{"formula": "Al8TiTa", "sg": "P2/m, No. 10", "xc": "LAK", "remark": "doubtful: it includes the strain energy of another functional's geometry", "mixing energy relative to TiAl4 and TaAl4 in the R-3m structure [meV/atom]": -3.247}